a shorted capacitor of polar (Pca21) Hf0.5Zr0.5O2 (111) between Ir(111) electrodes, 6 cation planes thick, ordered alloy, fcc Ir strained to fit the film, abrupt single-domain model, polarization counted from cubic fluorite, with 1 O removed for each outermost cation at its top interface, polarized away from the top interface, at the interface that the polarization points toward by r²SCAN+rVV10 (remark: not checked against measurements) => areal density of O(film)–Ir(electrode) contacts 6.6 per nm², minimum distance between O in the film and Ir in the electrode 2.03 Å, interatomic distance averaged over O(film)···Ir(electrode) contacts 2.09 Å, areal density of Zr(film)–Ir(electrode) contacts 15.5 per nm², minimum distance between Zr in the film and Ir in the electrode 2.86 Å, interatomic distance averaged over Zr(film)···Ir(electrode) contacts 3.29 Å